{"formula": "NH₂-terminated α-cristobalite SiO₂(101) (4.9 NH₂/nm²)", "case": "reaction BuSH → SBu* + H* (by S-H scission, opening one of the surface's Si-O bonds; BuSH = butanethiol), 1.63 nm² supercell, gas pressure 10 Pa", "xc": "transition-state theory on optB88-vdW//r2SCAN+rVV10", "remark": "r2SCAN+rVV10 missed its lab check on sticking probabilities; the product can fall back, so it assumes a further step that takes 1 s; the slab has a lower form; the surface is metastable, as it has a lower form; with estimated vibrations", "log10 of the site-normalized net reaction rate in s⁻¹ at 150 °C, with competing channels neglected": -29.2, "log10 of the site-normalized net reaction rate in s⁻¹ at 250 °C, with competing channels neglected": -26.6, "log10 of the site-normalized net reaction rate in s⁻¹ at 350 °C, with competing channels neglected": -24.8, "log10 of the site-normalized net reaction rate in s⁻¹ at 450 °C, with competing channels neglected": -23.5}
{"formula": "OH-terminated amorphous HfO₂ (6.7 OH nm⁻²)", "case": "reaction O-H* + Hf(NMe2)4 → O-Hf(NMe2)3* + HNMe2 (Hf(NMe2)4 = tetrakis(dimethylamido)hafnium) at a full inhibitor layer of 1,2,4-triazole (bound by triazole + OH* → C2H2N3* + H2O; 4.2 per nm²), 1.19 nm² supercell, gas pressure 10 Pa", "xc": "transition-state theory on rev-vdW-DF2//r2SCAN+rVV10", "remark": "not checked against measurements; a surface atom is drawn up, over an unknown barrier; one patch of a glass that a learned potential made; with estimated vibrations", "log10 of the site-normalized net reaction rate in s⁻¹ at 150 °C, with competing channels neglected": -8.0, "log10 of the site-normalized net reaction rate in s⁻¹ at 250 °C, with competing channels neglected": -7.8, "log10 of the site-normalized net reaction rate in s⁻¹ at 350 °C, with competing channels neglected": -7.8}
{"formula": "bare Ru(0001)", "case": "reaction Ru(tmm)(CO)3 → Ru(tmm)(CO)2* + CO* (Ru(tmm)(CO)3 = tricarbonyl(trimethylenemethane)ruthenium) at a full inhibitor layer of HCOOH (bound by HCOOH → CHO2* + ½ H2; 7.6 per nm²), 1.57 nm² cell, gas at 10 Pa", "xc": "transition-state theory on optB88-vdW//r2SCAN+rVV10", "remark": "not checked against measurements; the inhibitors move aside, over an unknown barrier; with estimated vibrations", "log10 of the site-normalized net reaction rate in s⁻¹ at 150 °C, with competing channels neglected": -20.0, "log10 of the site-normalized net reaction rate in s⁻¹ at 250 °C, with competing channels neglected": -16.4, "log10 of the site-normalized net reaction rate in s⁻¹ at 350 °C, with competing channels neglected": -14.8}
{"formula": "OH-terminated amorphous Al₂O₃ (7.2 OH nm⁻²)", "case": "reaction Hf(MeCp)2Me2 → Hf(MeCp)2Me* + Me* (Hf(MeCp)2Me2 = dimethylbis(methylcyclopentadienyl)hafnium), 2.22 nm² supercell, gas pressure 10 Pa", "xc": "transition-state theory on optB88-vdW//r2SCAN+rVV10", "remark": "r2SCAN+rVV10 missed its lab check on sticking probabilities; a lower path may exist; includes a surface proton's move; one patch of a glass that a learned potential made; the product can fall back, so it assumes a further step that takes 1 s; the slab has a lower form; with estimated vibrations", "log10 of the site-normalized net reaction rate in s⁻¹ at 150 °C, with competing channels neglected": -10.4, "log10 of the site-normalized net reaction rate in s⁻¹ at 250 °C, with competing channels neglected": -11.4, "log10 of the site-normalized net reaction rate in s⁻¹ at 350 °C, with competing channels neglected": -12.2, "log10 of the site-normalized net reaction rate in s⁻¹ at 450 °C, with competing channels neglected": -12.7}
{"formula": "clean (110) surface of tungsten", "case": "reaction [C2H3O2]* + HfCp(OMe)3 → OMe* + [C2H3O2]Hf(C5H5)(OMe)2* (HfCp(OMe)3 = (cyclopentadienyl)trimethoxohafnium) at a full inhibitor layer of acetic acid (bound by AcOH → C2H3O2* + ½ H2; 7.4 per nm²), less one molecule per cell,, 1.48 nm² supercell, gas pressure 10 Pa", "xc": "transition-state theory on r2SCAN+rVV10", "remark": "not checked against measurements; from a constrained structure, not a true saddle; the final products' energy is unknown; with estimated vibrations", "log10 of the site-normalized net reaction rate in s⁻¹ at 150 °C, with competing channels neglected": -56.4, "log10 of the site-normalized net reaction rate in s⁻¹ at 250 °C, with competing channels neglected": -47.0, "log10 of the site-normalized net reaction rate in s⁻¹ at 350 °C, with competing channels neglected": -40.7}
{"formula": "amorphous Si3N4 with 4.3 NH2 and 4.3 NH per nm²", "case": "reaction N-H* + Ru(EtCp)2 → N-Ru(EtCp)* + EtCpH (Ru(EtCp)2 = bis(ethylcyclopentadienyl)ruthenium) at a full inhibitor layer of CF3COOH (bound by CF3COOH + NH2* → C2O2F3* + NH3; 3.4 per nm²), 1.16 nm² cell, gas at 10 Pa", "xc": "transition-state theory on HSE06-D3(BJ)//r2SCAN+rVV10", "remark": "not checked against measurements; its edge-sharing tetrahedra may be unusually reactive; one patch of a glass that a learned potential made; the slab has a lower form; with estimated vibrations", "log10 of the site-normalized net reaction rate in s⁻¹ at 150 °C, with competing channels neglected": -46.7, "log10 of the site-normalized net reaction rate in s⁻¹ at 250 °C, with competing channels neglected": -38.1, "log10 of the site-normalized net reaction rate in s⁻¹ at 350 °C, with competing channels neglected": -32.2}
{"formula": "native copper oxide modeled as Cu₂O(100) with 5.6 bridging OH nm⁻²", "case": "reaction Ru(EtCp)(NC4H4) → Ru(NC4H4)* + EtCp* (Ru(EtCp)(NC4H4) = (ethylcyclopentadienyl)(pyrrolyl)ruthenium), 1.43 nm² supercell, gas pressure 10 Pa", "xc": "transition-state theory on optB88-vdW//r2SCAN+rVV10", "remark": "r2SCAN+rVV10 missed its lab check on sticking probabilities; the product can fall back, so it assumes a further step that takes 1 s; with estimated vibrations", "log10 of the site-normalized net reaction rate in s⁻¹ at 150 °C, with competing channels neglected": -28.4, "log10 of the site-normalized net reaction rate in s⁻¹ at 250 °C, with competing channels neglected": -25.1, "log10 of the site-normalized net reaction rate in s⁻¹ at 350 °C, with competing channels neglected": -23.4, "log10 of the site-normalized net reaction rate in s⁻¹ at 450 °C, with competing channels neglected": -22.1}
{"formula": "clean (110) surface of molybdenum", "case": "reaction HfCl4 → HfCl4* (between the inhibitors) at a full inhibitor layer of trimethoxy(propyl)silane (bound by Si(nPr)(OMe)3 → SiC5H13O2* + CH2O* + ½ H2; 2.0 per nm²), 1.54 nm² supercell, gas pressure 10 Pa", "xc": "transition-state theory on optB88-vdW//r2SCAN+rVV10", "remark": "not checked against measurements; from a constrained structure, not a true saddle; the inhibitors move aside, over an unknown barrier; the top may be a constrained point on the way into the layer; with estimated vibrations", "log10 of the site-normalized net reaction rate in s⁻¹ at 150 °C, with competing channels neglected": -1.8, "log10 of the site-normalized net reaction rate in s⁻¹ at 250 °C, with competing channels neglected": -1.6, "log10 of the site-normalized net reaction rate in s⁻¹ at 350 °C, with competing channels neglected": -1.4}
{"formula": "bare TiN(100) slab", "case": "reaction [C2H5O]* + Ru(dmbd)(CO)3 → [C2H5O]Ru(dmbd)(CO)2* + CO (Ru(dmbd)(CO)3 = tricarbonyl(2,3-dimethylbutadiene)ruthenium) at a full inhibitor layer of ethanol (bound by EtOH → C2H5O* + ½ H2; 6.7 per nm²), less one molecule per cell,, 1.78 nm² supercell, gas pressure 10 Pa", "xc": "transition-state theory on rev-vdW-DF2//r2SCAN+rVV10", "remark": "not checked against measurements; a higher saddle may lie on the way; an unconfirmed saddle; its electronic state is in doubt; with estimated vibrations", "log10 of the site-normalized net reaction rate in s⁻¹ at 150 °C, with competing channels neglected": -31.9, "log10 of the site-normalized net reaction rate in s⁻¹ at 250 °C, with competing channels neglected": -26.5, "log10 of the site-normalized net reaction rate in s⁻¹ at 350 °C, with competing channels neglected": -22.8}